Computed values

| Crystal | Space group | System | experiment | Functional | Result |
|---|---|---|---|---|---|
| Eu2RhH5 | I4mm | U: 5, valence: 2 | - | r²SCAN+U, with Eu²⁺ and U = 5 eV | position of the highest occupied 4f level (r2SCAN+U) -1.3 eV; lowest empty 4f level in r2SCAN+U 9.1 eV |
| PdAs2O6 | P-31m | - | - | r²SCAN | mass per unit volume 6.15 g/cm³ |
| K2BaSrAs2 | Pmn2_1 | - | - | r²SCAN+rVV10 | mass per unit volume 3.60 g/cm³; formation energy ΔE_cp relative to the most competing phases 18 meV/atom; E_coh 3.02 eV atom⁻¹ |
| CuScSe2 | P3m1 | - | - | PBE | ΔH_f -1.10 eV atom⁻¹ |
| MgNi3H4 | Pm-3m | - | - | r²SCAN | ΔH_f -0.03 eV atom⁻¹ |
| Na3Pd2Sb | Amm2 | - | - | r²SCAN | ΔH_f -0.33 eV atom⁻¹ |
| Ba2AcNbO6 | Fm-3m | - | - | PBEsol | mean atomic volume 16.9 Å3/atom |
| MnO(OH) | Pmn2_1 | - | - | r²SCAN+U+rVV10 | theoretical band gap 1.71 eV |
| K2MnPdCl6 | P2_1/c | - | - | r²SCAN+U | net spin moment 0.00 Bohr magnetons per atom |
| W3TeSe2S3 | Cm | - | - | r²SCAN+rVV10 | mean atomic volume 20.6 Å3/atom |
| Hf4ZrSn2Sb2 | Cmcm | - | - | r²SCAN+rVV10 | mean atomic volume 21.5 Å3/atom |
| BaReO4Br | Pmn2_1 | - | - | r²SCAN | mean atomic volume 19.6 Å3/atom |
| HgHfS2 | R-3m | - | - | HSE06 | theoretical E_g^dir 0.59 eV |
| CuPt3AuS4 | P21 | - | - | PBEsol | mean atomic volume 17.2 Å3/atom |
| InSbO4 | P21212 | - | - | r²SCANh | net spin moment 0.00 Bohr magnetons per atom |
| stannite Cu2HgSnSe4 | - | - | - | HSE06 | net spin moment 0.00 Bohr magnetons per atom |
| Sb | I-43d | - | Sb (amorphous, IV explosive): formation enthalpy 2.54 kcal/mol (298 K) | PBE | ΔH_f 0.19 eV atom⁻¹ |
| KAcF4 | I4_1/amd | - | - | r²SCAN | ΔH_f -4.03 eV atom⁻¹ |
| ScNi2Ga | Fm-3m | compare: mixture | - | LDA against the same mixture | LDA decomposition energy (compound minus competing-phase mixture) 14 meV/atom |
| Fe4B6O13 | P1 | - | - | r²SCAN+U | mean atomic volume 10.5 Å3/atom |
| CrThS3 | Pnma | - | - | r²SCAN | mass per unit volume 6.07 g/cm³; formation energy ΔE_cp relative to the most competing phases -8 meV/atom; E_coh 5.41 eV atom⁻¹ |
| NaCrP2S6 | C2/c | - | - | r²SCAN+rVV10 | mass per unit volume 2.51 g/cm³; formation energy ΔE_cp relative to the most competing phases 34 meV/atom; E_coh 3.73 eV atom⁻¹ |
| ScH2(BH4) | Ibam | - | - | r²SCAN+D4 | ΔH_f -0.36 eV atom⁻¹ |
| GdYGa2Al2 | P-6m2 | - | - | r²SCAN | mean atomic volume 21.7 Å3/atom |